Simulation summary

When an In atom (with a share of the trapped electrons; neighbours O at 2.11, 2.32, 2.35, 2.39 and 2.44 Å; nearest metal In at 2.86 Å; 2.84 Å from the defect) at interstitial H (charge -1; as a hydroxyl; nearest metals Ga at 2.5 Å, Ga at 2.5 Å, Ga at 2.5 Å, Ga at 2.6 Å and In at 2.8 Å) in amorphous In-Ga-O with In:Ga = 1:2 is calculated with DFT (r2SCAN) (remark: a learned potential made the glass; metals trap two of the electrons, and in HSE06 such forms are almost never as stable as charge +1; includes a lasting rearrangement of the glass), the defect-induced increase in the s-electron population of the atom's sphere is 0.11.
When a Ga atom (with a share of the trapped electrons; neighbours O at 1.88, 1.92 and 2.06 Å; nearest metal Ga at 2.54 Å; 1.38 Å from the defect) at an O vacancy holding one H (charge -1; as H on metal; the missing O was bonded to 3 Ga; nearest metals Ga at 1.4 Å, Ga at 1.5 Å, Ga at 2.6 Å, Ga at 2.8 Å and Ga at 3.4 Å) in a-Ga2O3 is calculated with DFT (r2SCAN) (remark: a learned potential made the glass; the structure isn't a minimum in HSE06; metals trap two of the electrons), the defect-induced increase in the s-electron population of the atom's sphere is 0.12.
When a Ga atom (with a share of the trapped electrons; neighbours O at 1.85, 1.90 and 1.92 Å; nearest metal Ga at 3.06 Å; 1.7 Å from the defect) at an O vacancy (charge 0; the missing O was bonded to 2 In and 2 Ga; nearest metals Ga at 1.7 Å, In at 2.3 Å, Ga at 2.4 Å, In at 2.5 Å and Ga at 3.5 Å) in amorphous In-Ga oxide (In:Ga = 3:1) is calculated with DFT (r2SCAN) (remark: a learned potential made the glass; the structure isn't a minimum in HSE06; it may ionize in a larger cell), the defect-induced increase in the s-electron population of the atom's sphere is 0.11.
When an In atom (with a share of the trapped electrons; neighbours O at 2.10, 2.16, 2.25 and 2.35 Å; nearest metal In at 2.94 Å; 1.9 Å from the defect) at an O vacancy with one H 2.4 Å away (charge -1; as H on metal; the missing O was bonded to 1 In, 1 Ga and 2 Zn; the metals nearest to the vacant site are In at 1.7 Å, In at 1.9 Å, Ga at 2.5 Å, In at 2.5 Å and In at 3.4 Å) in a-InGaZnO (In:Ga:Zn = 3:2:1) is calculated with DFT (r2SCAN) (remark: a learned potential made the glass; it may ionize in a larger cell; metals trap two of the electrons, and in HSE06 such forms are almost never as stable as charge +1), the defect-induced increase in the s-electron population of the atom's sphere is 0.12.
When a Ga atom (with a share of the trapped electrons; neighbours O at 1.86, 1.90 and 1.91 Å; nearest metal Ga at 2.61 Å; 3.68 Å from the defect) at interstitial H (charge -1; as a hydroxyl; nearest metals Ga at 2.4 Å, Ga at 2.6 Å, Zn at 2.7 Å, Ga at 3.0 Å and Ga at 3.2 Å) in amorphous Ga-Zn-O with Ga:Zn = 5:1 is calculated with DFT (r2SCAN) (remark: a learned potential made the glass; metals trap two of the electrons; includes a lasting rearrangement of the glass), the defect-induced increase in the s-electron population of the atom's sphere is 0.11.
We ran DFT (r2SCAN) on a Zn atom (with a share of the trapped electrons; neighbours O at 1.97, 2.03 and 2.09 Å; nearest metal Ga at 2.43 Å; 1.87 Å from the defect) at an O vacancy with one H 2.8 Å away (charge -1; as H on metal; the missing O was bonded to 2 Ga and 1 Zn; the metals nearest to the vacant site are Ga at 1.5 Å, Zn at 1.9 Å, Ga at 2.1 Å, Zn at 3.3 Å and Ga at 3.4 Å) in amorphous Ga-Zn-O with Ga:Zn = 1:1 (remark: a learned potential made the glass; metals trap two of the electrons) and found that its defect-induced increase in the s-electron population of the atom's sphere is 0.09.
We ran DFT (r2SCAN) on an In atom (with a share of the trapped electrons; neighbours O at 2.15, 2.21, 2.27, 2.36 and 2.36 Å; nearest metal In at 2.74 Å; 2.72 Å from the defect) at interstitial H (charge -1; as a hydroxyl; nearest metals Ga at 2.4 Å, In at 2.6 Å, In at 2.7 Å, In at 2.7 Å and In at 3.2 Å) in amorphous In-Ga-Zn oxide (In:Ga:Zn = 10:1:1) (remark: a learned potential made the glass; metals trap two of the electrons, and in HSE06 such forms are almost never as stable as charge +1; includes a lasting rearrangement of the glass) and found that its defect-induced increase in the s-electron population of the atom's sphere is 0.08.
We ran DFT (r2SCAN) on an In atom (with a share of the trapped electrons; neighbours O at 2.09, 2.13, 2.16 and 2.63 Å; nearest metal Zn at 2.65 Å; 3.57 Å from the defect) at interstitial H (charge -1; as a hydroxyl; nearest metals Zn at 2.3 Å, Zn at 2.4 Å, Zn at 2.5 Å, Zn at 2.5 Å and Zn at 2.5 Å) in amorphous In-Zn-O with In:Zn = 1:3 (remark: a learned potential made the glass; it may ionize in a larger cell; metals trap two of the electrons, and in HSE06 such forms are almost never as stable as charge +1) and found that its defect-induced increase in the s-electron population of the atom's sphere is 0.15.
When an In atom (with a share of the trapped electrons; neighbours O at 2.14, 2.14, 2.14 and 2.61 Å; nearest metal In at 2.86 Å; 1.62 Å from the defect) at an O vacancy with one H 2.6 Å away (charge -1; as H on metal; the missing O was bonded to 2 In and 2 Zn; the metals nearest to the vacant site are In at 1.6 Å, In at 2.0 Å, Zn at 2.2 Å, Zn at 2.3 Å and Ga at 3.4 Å) in amorphous InGaZnO4 of low density (5.24 g/cm³) is calculated with DFT (r2SCAN) (remark: a learned potential made the glass; metals trap two of the electrons, and in HSE06 such forms are almost never as stable as charge +1), the defect-induced increase in the s-electron population of the atom's sphere is 0.16.
We ran DFT (r2SCAN) on an In atom (with a share of the trapped electrons; neighbours O at 2.06, 2.14 and 2.21 Å; nearest metal In at 2.94 Å; 1.52 Å from the defect) at an O vacancy with one H 2.8 Å away (charge -1; as H on metal; the missing O was bonded to 3 In; the metals nearest to the vacant site are In at 1.5 Å, In at 1.9 Å, In at 2.3 Å, In at 2.8 Å and In at 3.4 Å) in amorphous In-Zn oxide (In:Zn = 5:1) (remark: a learned potential made the glass; metals trap two of the electrons, and in HSE06 such forms are almost never as stable as charge +1) and found that its defect-induced increase in the s-electron population of the atom's sphere is 0.13.
When an In atom (with a share of the trapped electrons; neighbours O at 2.07, 2.22, 2.26 and 2.28 Å; nearest metal In at 2.83 Å; 1.9 Å from the defect) at an O vacancy holding one H (charge -1; as H on metal; the missing O was bonded to 3 In and 1 Zn; nearest metals In at 1.9 Å, Zn at 2.2 Å, In at 2.3 Å, In at 2.5 Å and Ga at 3.2 Å) in amorphous In-Ga-Zn oxide (In:Ga:Zn = 4:1:1) is calculated with DFT (r2SCAN) (remark: a learned potential made the glass; it may ionize in a larger cell; metals trap two of the electrons, and in HSE06 such forms are almost never as stable as charge +1), the defect-induced increase in the s-electron population of the atom's sphere is 0.14.
We ran DFT (r2SCAN) on a Zn atom (with a share of the trapped electrons; neighbours O at 2.00, 2.06 and 2.16 Å; nearest metal Zn at 2.53 Å; 6.23 Å from the defect) at interstitial H (charge -1; as a hydroxyl; nearest metals Ga at 2.5 Å, In at 2.7 Å, In at 3.0 Å, Ga at 3.1 Å and Zn at 3.1 Å) in a-InGaZnO (In:Ga:Zn = 1:2:1) (remark: a learned potential made the glass; it may ionize in a larger cell; metals trap two of the electrons, and in HSE06 such forms are almost never as stable as charge +1) and found that its defect-induced increase in the s-electron population of the atom's sphere is 0.08.
We ran DFT (r2SCAN) on an In atom (with a share of the trapped electrons; neighbours O at 2.12, 2.19, 2.25 and 2.57 Å; nearest metal In at 2.81 Å; 5.16 Å from the defect) at interstitial H (charge -1; as a hydroxyl; nearest metals Ga at 2.4 Å, In at 2.6 Å, Ga at 2.8 Å, In at 3.0 Å and In at 3.1 Å) in amorphous In-Ga oxide (In:Ga = 2:1) (remark: a learned potential made the glass; metals trap two of the electrons, and in HSE06 such forms are almost never as stable as charge +1) and found that its defect-induced increase in the s-electron population of the atom's sphere is 0.19.
We ran DFT (r2SCAN) on a Ga atom (with a share of the trapped electrons; neighbours O at 1.89, 1.90 and 1.91 Å; nearest metal Zn at 2.59 Å; 1.6 Å from the defect) at an O vacancy with one H 2.5 Å away (charge -1; as H on metal; the missing O was bonded to 1 Ga and 3 Zn; the metals nearest to the vacant site are Ga at 1.6 Å, Zn at 1.6 Å, Zn at 1.7 Å, Zn at 2.5 Å and Ga at 3.2 Å) in amorphous Ga-Zn oxide (Ga:Zn = 1:5) (remark: a learned potential made the glass; metals trap two of the electrons, and in HSE06 such forms are almost never as stable as charge +1) and found that its defect-induced increase in the s-electron population of the atom's sphere is 0.09.
When an In atom (with a share of the trapped electrons; neighbours O at 2.09, 2.11, 2.40 and 2.40 Å; nearest metal In at 2.80 Å; 2.63 Å from the defect) at interstitial H (charge -1; as a hydroxyl; nearest metals In at 2.5 Å, In at 2.5 Å, In at 2.6 Å, In at 2.8 Å and Ga at 3.0 Å) in amorphous In-Ga-O with In:Ga = 1:1 is calculated with DFT (r2SCAN) (remark: a learned potential made the glass; metals trap two of the electrons, and in HSE06 such forms are almost never as stable as charge +1; includes a lasting rearrangement of the glass), the defect-induced increase in the s-electron population of the atom's sphere is 0.12.
When an In atom (with a share of the trapped electrons; neighbours O at 2.14, 2.22, 2.24 and 2.46 Å; nearest metal Zn at 2.69 Å; 2.37 Å from the defect) at an O vacancy (charge 0; the missing O was bonded to 1 In and 3 Zn; nearest metals Zn at 1.7 Å, In at 2.4 Å, Zn at 2.4 Å, Zn at 2.7 Å and Zn at 3.0 Å) in amorphous In-Zn-O with In:Zn = 1:2 is calculated with DFT (r2SCAN) (remark: a learned potential made the glass), the defect-induced increase in the s-electron population of the atom's sphere is 0.14.